{"formula": "Si(111) surface with each topmost Si atom bonded to one H atom", "case": "etch step (*Si)SiHF2 + H2O(g) → *SiH + SiHF2(OH)(g) (H2O breaking the last Si-Si back bond), periodic slab with a lateral area of 1.15 nm²", "xc": "r²SCAN+rVV10", "ΔE_ZPE, adsorbed reactant to TS [eV]": -0.06, "vibrational zero-point correction to the saddle-point energy relative to the infinitely separated reactants [eV]": -0.01, "ZPE correction to the reactant adsorption energy [eV]": 0.05, "ZPE correction to the reaction energy (separated reactants → separated products) [eV]": -0.01}
{"formula": "Si0.5Ge0.5(100)-(2×1), with one F on each dimer atom", "case": "etch step F2(g) → F (on a further Ge) + F (on its neighbour Si and the site's own Ge), with the surface's Si-Ge (the named bond) parted (the first reaction of F2 near the Ge-Si back bond of (*Si)2(*SiF)GeF), at a site where one Si atom starts bonded to Si at 2.35, Ge at 2.39, Ge at 2.40, Ge at 2.40 Å, 1.22 nm² cell", "xc": "r²SCAN+rVV10", "remark": "one random arrangement of the alloy", "ZPE(TS) − ZPE(adsorbed state) [eV]": -0.02, "change in zero-point energy from the separated reactants to the transition state [eV]": 0.00, "zero-point correction to the adsorption energy before reaction [eV]": 0.02, "zero-point energy correction to the reaction energy, from separated reactants to product [eV]": 0.04}
{"formula": "α-cristobalite SiO2(101) with 4.9 single Si-OH groups per nm²", "case": "reaction O-Hf(OEt)3* + H2O → O-Hf(OH)(OEt)2* + EtOH (co-reactant's ligand exchange; following O-H* + Hf(OEt)4 → O-Hf(OEt)3* + EtOH; the grafted Hf is bonded to one O and one OH of the surface), 1.63 nm² slab cell", "xc": "r²SCAN+rVV10", "change in activation energy on including ZPE, with the adsorbed state as the initial state [eV]": -0.10, "ZPE contribution to the saddle-point energy relative to the separated reactants [eV]": 0.02, "zero-point energy correction to the adsorption energy before reaction [eV]": 0.12, "ZPE correction to the reaction energy, separated reactants → separated products [eV]": 0.05}
{"formula": "4H-SiC(0001) with a monolayer of OH (one on each top-layer Si)", "case": "etch step (*C)3Si(OH) + HF(g) + H2O(g) → (*C)2SiF(OH) + *CH + H2O(g) (HF breaking the Si-C back bond, with H2O as the proton's relay), periodic slab with a lateral area of 0.98 nm²", "xc": "r²SCAN+rVV10", "remark": "on the hexagonally stacked one of this polytype's two terraces", "ΔE_ZPE, adsorbed reactant to TS [eV]": -0.07, "vibrational zero-point correction to the saddle-point energy relative to the infinitely separated reactants [eV]": 0.11, "ZPVE correction to ΔE_coads of the two molecules in the pre-reaction state [eV]": 0.18, "ZPE correction to the reaction energy (separated reactants → separated products) [eV]": 0.12}
{"formula": "β-Si3N4(0001) with 6.0 × 10¹⁴ NH2/cm² and 6.0 × 10¹⁴ NH/cm²", "case": "etch step (*N)2(*NH)SiBr + HF(g) + H2O(g) → (*N)2SiBrF···*NH2 + H2O(g) (HF adding across the Si-N back bond (to *NH), with H2O as the proton's relay), periodic slab with a lateral area of 1.50 nm²", "xc": "r²SCAN+rVV10", "ΔE_ZPE, adsorbed reactant to TS [eV]": -0.11, "vibrational zero-point correction to the saddle-point energy relative to the infinitely separated reactants [eV]": 0.07, "ZPVE correction to ΔE_coads of the two molecules in the pre-reaction state [eV]": 0.18}
{"formula": "clean Ge(001)-(2×1)", "case": "reaction SiH3Cl(g) → SiH2Cl* + H* (dissociative adsorption) at neighbouring atoms of two dimers in one row (bare Ge and bare Ge), 2.56 nm² slab cell", "xc": "r²SCAN+rVV10", "change in activation energy on including ZPE, with the adsorbed state as the initial state [eV]": -0.05, "ZPE contribution to the saddle-point energy relative to the separated reactants [eV]": -0.04, "zero-point energy correction to the adsorption energy before reaction [eV]": 0.01, "zero-point energy correction to the reaction energy from the separated reactants to the product [eV]": 0.02}